crystal  symmetry  case  functional  calculated direct band gap [eV]
Sr$_{3}$Ca$_{3}$SnS$_{8}$  R$\bar{3}$m  -  DD-r2SCANH+SOC  2.775
Ag2CO3  P21/m  +0.75% biaxial strain in the (010) plane  mBJ  2.497